{"formula": "triclinic Sc2Ge2TeF13", "sg": "P-1", "xc": "r2SCAN+rVV10", "net magnetic moment [μB per atom]": 0.0}
{"formula": "triclinic Nb2CaS6", "sg": "P1", "xc": "r2SCAN meta-GGA", "net magnetic moment [μB per atom]": 0.0}